First-principles data

isolated Ta center in HfO2:Ta for Δμ(O) = −1 eV
functional: VASP (PBEsol, Makov-Payne)
thermal ionization energy of the first trapped electron: 0.495 eV
first-electron optical trap depth: 1.08 eV
E_bind: 0.000 eV

threefold oxygen vacancy next to both dopants in (Nb, Sc) co-doped ZrO2 at Δμ(O) = −4 eV
functional: VASP (PBEsol, Makov-Payne)
thermal ionization energy of the first trapped electron: 1.11 eV
defect relaxation energy for the first captured electron: 0.842 eV
first-electron optical trap depth: 1.95 eV
U parameter of the defect centre: 0.290 eV
E_bind: 0.530 eV